compound	symmetry	method	incompressibility [GPa]
MnGeSe4	C2/m	rVV10	43